First-principles data

| Crystal | Case | Method | Bader charge of the reacting W atom at the transition state [e] | Bader charge of the reacting C atom at the transition state [e] | Bader charge of the reacting H atom at the transition state [e] |
|---|---|---|---|---|---|
| clean tungsten (110) surface | reaction Hf(NMe2)4 → C8H23HfN4* + H* (by C-H scission; Hf(NMe2)4 = tetrakis(dimethylamido)hafnium) at a full inhibitor layer of bis(dimethylamino)dimethylsilane (bound by SiMe2(NMe2)2 → SiC4H12N* + C2H6N*; 1.3 per nm²), less one molecule per cell,, 1.48 nm² cell | r2SCAN+rVV10 | 0.23 | 0.11 | -0.18 |